## grain boundary diffusion of Cd along the Σ5 (310)[001] symmetric tilt grain boundary in fcc Cu
DFT-PBEsol results
remark: the same calculation in r2SCAN missed its lab check
ΔE_sub of Cd relative to the most stable Cd state there: 0.00 eV
energy of the Cd_Cu–V_Cu pair relative to the most stable Cd state there: 0.44 eV
excess energy of interstitial or interstitialcy Cd over the most favorable Cd state there: 0.25 eV